{"compound": "BHI on Mo(110)", "method": "rev-vdW-DF2", "remark": "this method missed its lab check; some starts fell apart, so it may be short-lived", "formation energy relative to BH3(g), HI(g) and H2(g) [eV]": -3.27}